Calculated properties

compound & system & functional & remark & result \\
\hline
H-precovered Ru(0001) (7.9 H per nm²) with adsorbed RuO$_{4}$ & 1.02 nm² surface supercell & RPBE//rev-vdW-DF2 & the same calculation in rev-vdW-DF2 missed its lab check on clean surfaces; an adsorbed state may be short-lived; it may split as it lands; a ligand has nearly left the adsorbed molecule & change in adsorption energy relative to the clean surface (positive = weaker binding) 0.51 eV \\
the reaction dmap* → CH3N(CH3)CH2C(CH3)O* + H* on Si-terminated NiSi2(111) & dmap: 1-dimethylamino-2-propoxide & RPBE//rev-vdW-DF2 & not checked against measurements & surface reaction energy ΔE, each adsorbate in its own cell 0.76 eV \\
regular aluminum-oxygen bond near the interface of amorphous Al$_{2}$O$_{3}$ on amorphous InGaZn$_{4}$O$_{7}$ & 0.9 Å into the amorphous Al2O3 from interface 1, total charge 0, reaction: Al-O + H2 → Al-H + H-O & r2SCAN+rVV10 & one path at one site in one model; the reactants have a lower arrangement; not checked against measurements & activation barrier in the forward direction 0.89 eV; ΔE = E$_{final}$ − E$_{initial}$ 0.51 eV \\
neutral Be atom interacting with a neutral Ne atom in vacuum & lowest unrestricted SCF solution located & scalar-relativistic MP2 & unlike r2SCAN's & twice the total spin projection (2S_z) at 0.2 Å 0.00 \\
monoclinic ZrO$_{2}$(-111), hydroxylated (4.5 bridging OH per nm²) & reaction Mo(C6H6)2 → Mo(C6H6)* + C6H6, 1.33 nm² surface unit cell & optB88-vdW//r2SCAN+rVV10 & not checked against measurements; a structure isn't fully relaxed & ΔE, separated reactants → separated products -0.18 eV \\
pristine α-Al$_{2}$O$_{3}$(0001) & C atom (in C4H12NSi; bonded to 2 H, N and C; one of 2 alike) of reacted SiH3(NEt2) (split into C4H12NSi (on Al and O) and H (on Al)), 0.73 nm⁻² coverage & r2SCAN ΔSCF on r2SCAN+rVV10 geometries & not checked against measurements; other products may be lower & core-level C 1s binding-energy shift (relative to C bonded to 2 H, N and C in gaseous SiH3(NEt2)) -0.33 eV; initial-state part of the C 1s shift (relative to C bonded to 2 H, N and C in gaseous SiH3(NEt2)) 0.62 eV; final-state (screening) part of the C 1s shift (relative to C bonded to 2 H, N and C in gaseous SiH3(NEt2)) -0.95 eV \\
gaseous SiH3O & name: siloxy radical & binary-encounter-Bethe (BEB) theory on Hartree-Fock orbitals with an ωB97M-V threshold & not checked against measurements & electron-impact ionization rate constant (Maxwellian EEDF, T$_{e}$ = 2 eV) 5.2e-17 m³/s; electron-impact ionization rate constant (Maxwellian EEDF, T$_{e}$ = 3 eV) 6e-16 m³/s; electron-impact ionization rate constant (Maxwellian EEDF, T$_{e}$ = 5 eV) 5.1e-15 m³/s; electron-impact ionization rate constant (Maxwellian EEDF, T$_{e}$ = 10 eV) 3.1e-14 m³/s \\
silanol-terminated α-quartz SiO$_{2}$(0001) slab (geminal SiOH: 9.7 nm⁻²) & C atom (in C12H33N4Zr; bonded to 3 H and C; C-C 1.52 Å; one of 3 alike) of reacted Zr(NEtMe)4 (turned into C12H33N4Zr (with H from the slab, on O)), 0.70 nm⁻² coverage & r2SCAN on r2SCAN+rVV10 geometries & other products may be lower & C Bader charge (ground state) -0.03 e; Bader atomic charge q(C) in the core-hole final state, hole charge counted -1.12 e; adsorbate Bader electron gain in the core-hole state (overstates charge transfer) 0.06 \\
wurtzite CoO(0001) with 5.7 bridging OH per nm² (a model of native cobalt oxide) & HfCl4 adsorbed on a full inhibitor layer of acetic acid (bound by AcOH + OH* → C2H3O2* + H2O; 5.7 per nm²), less one molecule per cell,, 1.40 nm² surface unit cell & r2SCAN+rVV10 & - & nearest-neighbor distance from the molecule's Hf to inhibitor O 2.42 Å; closest Cl···Co contact, Cl of the molecule to Co of the surface 2.29 Å; closest Hf···O contact, Hf of the molecule to O of the surface 2.07 Å; height of the precursor Hf atom above the topmost heavy atom of the undisturbed layer -0.5 Å; net QTAIM (Bader) charge of the adsorbed species -0.07 e \\
Ga(OH)$_{2}$(H$_{2}$O)-OGa(OH)$_{2}$(H$_{2}$O) in an aqueous medium & before any attack on the bond shown by the dash, its lowest tautomer has a proton moved & B3LYP-D4/C-PCM & - & length of the Ga–O bond to the leaving group 1.939 Å \\
rearranged amorphous Si$_{3}$N$_{4}$ with NH$_{2}$ and NH groups & one impact of a neutral 50 eV Ar atom, incident along the normal, on a line that passes 1.12 Å from N 4.2 Å below the top and 0.41 Å from Si 5.2 Å below the top, slab at 0 K, at the moment of the greatest force on the projectile & r2SCAN molecular dynamics & one trajectory, not a mean; a learned potential made the glass & force acting on the projectile 47.9 eV/Å; distance between the projectile and the nearest Si atom 1.48 Å; signed depth of the projectile from the uppermost host atom (positive downward) 4.05 Å; kinetic energy of the projectile 15.92 eV \\
aqueous cleavage of the Si-O bond of Si(CH3)-O at a corner of the cage Si4O6, whose other corners bear H (a cluster model of a low-k organosilicate) by HF with H3O⁺ & extra explicit H2O: 3, etchant: 1 mol/L, preassociated, mechanism: associative & PBE0-D3(BJ)/SMD//B3LYP-D4 & this method missed its lab check; the change with temperature is unreliable & common logarithm of the transition-state theory (TST) rate per bond per second with 1 molar pre-associated etchant at 80 °C 0.0 \\